{"formula": "N at the Σ11 (113)[1-10] symmetric tilt grain boundary of fcc Ir", "case": "most energetically favourable interstice, solute density of one atom per 0.86 nm²", "xc": "r2SCAN", "remark": "this method missed its lab check", "segregation energy from an interstitial site in bulk Ir (negative if bound) [eV]": -0.50}